DFT results

Within DFT (r2SCAN), hexagonal IrMgP (#189) is found to have a near-Fermi-level density of states (DOS, window half-width ≈ 0.4 eV) of 0.224 states/eV per atom.
trigonal Ni₂Co₃Rh (112̄0) (#156) (slab thickness = 7.6 Å) was studied in DFT (r2SCAN), where its magnetic moment equals 1.35 μB/atom.